According to GGA-PBEsol, the S-doped (11-21)[1-100] symmetric tilt grain boundary in hcp Ru (1.19 at/nm² of solute) (remark: the same calculation in r2SCAN missed its lab check) has a segregation energy at the most stable site, relative to the most stable site in bulk Ru (negative = bound) of -1.41 eV.